Simulation summary

Sr4HfTiZr2O12 (P4/m) by DFT-PBEsol (remark: doubtful) → hole effective mass m_h* harmonically averaged over directions 0.803 m_e
(100)-oriented tetragonal tin antimonide surface (No. 119), thickness t = 6.0 Å by DFT-PBEsol → mean NN distance 3.054 Å, z_max − z_min of the slab's atomic positions 3.357 Å, separation of the closest pair of atoms 3.054 Å